First-principles data

- SrPd₂InSi (100) surface (P4/nmm, no. 129), 6.5 Å thick film: HISS DOS within ~0.2 eV of EF 0.394 states/eV per atom
- PdAg₄Sn (010) surface (C2/m, no. 12), 8.5 Å thick film: DFT-PBEsol DOS within ~0.2 eV of EF 0.316 states/eV per atom
- Zr₂NbCN₂ (110) surface (I4/mmm, no. 139), 9.0 Å thick film: TM DOS within ~0.2 eV of EF 0.386 states/eV per atom
- Ta₂Ru (001) surface (I4/mmm, no. 139), 14.5 Å thick film: vdW-DF2 DOS within ~0.2 eV of EF 1.202 states/eV per atom